Compound & Space group & System & Method & Remark & Result \\
\hline
Ir1 O4 Ru1 & Cmmm & - & PBEsol & - & atomic volume 10.4 Å3/atom \\
Al4 As2 P1 Sb1 & Pmm2 & - & PET-OMAD-S (machine-learned potential) & - & bulk modulus 66 GPa \\
In2AuAg & Fm-3m & on the lattice of Mg2AuAg & HSE06 & doubtful & mean Fermi speed 11.96 10⁵ m/s \\
Ge1 O6 Se2 & P2$_{1}$/c & (100) biaxial strain, ε = -0.5% & PBEsol & - & atomic volume 13.9 Å3/atom \\